DFT results

Task: estimate the HSE06 result for the (11-20) surface plane of BaSrSbI in R3m (9.8 Å film).
Answer: E_vac − E_VBM 3.82 eV

Task: estimate the r2SCAN result for the (101) surface plane of PtTe in P42/mmc (10.2 Å film).
Answer: E_vac − E_VBM 5.06 eV

Task: estimate the HISS result for the (11-20) surface plane of hexagonal cesium vanadium trichloride in P63/mmc (10.8 Å film) (remark: not the ground state).
Answer: E_vac − E_VBM 5.63 eV

Q: What does HSE06 give for the (010) surface plane of BaCuSbSe3 in P21/m (6.2 Å film)?
A: The E_vac − E_VBM is 4.62 eV.

Q: What does PBEsol+D3 give for the (010) surface plane of CuHg2InSe4 in Cm (6.3 Å film)?
A: The E_vac − E_VBM is 4.84 eV.

Task: estimate the LDA result for the (001) surface plane of KNaZnSe2 in C2/c (5.4 Å film).
Answer: E_vac − E_VBM 4.44 eV

Q: What does HISS give for the (11-20) surface plane of KGdS2 in R-3m (4.0 Å film)?
A: The E_vac − E_VBM is 6.05 eV.

Task: estimate the r2SCAN result for Hf substituting for Ti in a sheet of TiS2I2 (1 in 8).
Answer: E_vac − E_VBM 6.15 eV

Task: estimate the rMS-RPBEl result for the (100) surface plane of silver sulfide (Ag2S) in P212121 (8.8 Å film).
Answer: E_vac − E_VBM 5.31 eV

Task: estimate the PBEsol result for a neutral Se vacancy (site 2 of 3) in a sheet of In4S2Se3Te (20-atom cell) (remark: doubtful).
Answer: E_vac − E_VBM 5.92 eV

Q: What does r2SCAN give for the (100) surface plane of BeAg2SnSe4 in I-4 (8.8 Å film)?
A: The E_vac − E_VBM is 5.09 eV.

Q: What does HSE06 give for the (11-20) surface plane of BaHfAs2 in R-3m (4.0 Å film)?
A: The E_vac − E_VBM is 4.19 eV.

Task: estimate the HSEsol result for the (100) surface plane of CsNaPo in P4/nmm (10.7 Å film).
Answer: E_vac − E_VBM 3.95 eV

Q: What does HISS give for a sheet of HfW2O8 in P-3m1 (3 layers)?
A: The E_vac − E_VBM is 10.94 eV.

Task: estimate the HISS result for the (100) surface plane of HfAsP in P4/nmm (3.6 Å film).
Answer: E_vac − E_VBM 5.61 eV

Q: What does EV93 give for the (11-20) surface of hexagonal Gd2O3 in P-3m1 (5.6 Å film)?
A: The E_vac − E_VBM is 3.00 eV.

Task: estimate the HSEsol result for a (001)-oriented film of europium orthovanadate (EuVO4) (about 11 Å thick).
Answer: E_vac − E_VBM 8.24 eV

Task: estimate the PBEsol result for the (001) surface plane of orthorhombic calcium titanate in Pnma (8.0 Å film).
Answer: E_vac − E_VBM 6.14 eV

Q: What does HSE06 give for the (110) surface plane of Cu2HgGeSe2Te2 in Fmm2 (8.9 Å film)?
A: The E_vac − E_VBM is 5.14 eV.

Q: What does r2SCAN give for the (11-20) surface plane of Mg2PbS3 in P-3m1 (3.8 Å film)?
A: The E_vac − E_VBM is 5.93 eV.

Q: What does SG4 give for the (100) surface of K2HOBr in P21/m (12.6 Å film)?
A: The E_vac − E_VBM is 4.28 eV.

Task: estimate the HSE06 result for an atomically thin sheet of Pt2STe3.
Answer: E_vac − E_VBM 5.04 eV

Task: estimate the MGGAC result for an atomically thin sheet of Hf2ZrS4Se2 in C2 (3 layers).
Answer: E_vac − E_VBM 6.82 eV

Task: estimate the HSE06+D3(BJ) result for a sheet of Sb2S2Te in R3m (1 layer) (remark: doubtful).
Answer: E_vac − E_VBM 5.30 eV